Computed values

compound  space group  case  method  remark  result
Pd3Au4Cu  C2/m  -  GGA-PBEsol  -  computed VBM–CBM gap 0.0 eV
Mg3La3Pd2In  #189  (10-10) surface, 13.0 Å thin film  GGA-PBEsol  -  electron work function 2.8 eV
Lu4SiCCl4  P2/m  -  PBEsol+D3  -  excess enthalpy over a mechanical mixture of R-3m Lu2CCl2 and R-3m Lu2SiCl2 48.54 meV/atom
pyrite-type GeN2  -  (001) surface, 4.7 Å thin film  LDA  -  ionization energy 5.5 eV
GeSiO4  #65  (010) surface, 9.2 Å thin film  r²SCAN  -  surface energy σ 1.4 J/m2
Ti3Ta3C4Si2  #164  neutral C(i), 48 atoms per supercell, pure elements as reference  r²SCAN  -  E_form 0.3 eV
RaMnTeO6  P312  -  sX-LDA  -  computed maximum gap around the Fermi energy 2.626 eV; computed HOMO-LUMO energy gap ΔEHL 2.626 eV; largest atomic spin magnetic moment 3.674 μB
BaYPd2Ga2  #164  -  HISS  -  electronic density of states near the Fermi level (within about 0.2 eV) 0.608 states/eV per atom
Ba2HgAsSb  #11  (010) surface, 4.7 Å thin film  GGA-PBEsol  -  ionization energy 3.7 eV
Zr6AgIn  Pm-3  Mg substituting for In, 1 in 4  GGA-PBEsol  -  substitution energy 1.5 eV
Zr2NbCo4Ge4  #44  -  HISS  doubtful: it includes the strain energy of another functional's geometry  excess enthalpy over a mechanical mixture of Immm Nb3Co4Ge4 and Immm Zr3Co4Ge4 -1.081 meV/atom
HfZr3Pd4Ge4  Pm  -  r²SCAN  -  V/N 17 Å3/atom
Ti2NbRu3  -  (110) film, about 9 Å thick ({110} on the underlying cubic axes), with Ir for the outermost Ru  r²SCAN  -  electron work function 4.5 eV
Hf3Rh3Ni2B  #189  neutral Rh(Hf), 27-atom host supercell  r²SCAN  -  average outward relaxation of the first-neighbor shell around the defect -0.057 Å; maximum host-atom displacement Δr_max 0.180 Å
2H-WSe2  #194  Si(Se), on 1 of 16 sublattice sites  r²SCAN+rVV10  -  a-axis length 3.322 Å; cell parameter along the c axis 12.97 Å; mean distance between the dopant and its 3 nearest neighbours 2.399 Å; ΔV/V (per-atom volumes) -0.068 %
CoAg3Zn4  #123  (110) surface, 4.0 Å thin film  r²SCAN  -  electronic density of states near the Fermi level (within about 0.2 eV) 0.338 states/eV per atom; spin polarization around the Fermi energy -8.03 %; largest atomic spin magnetic moment 1.921 μB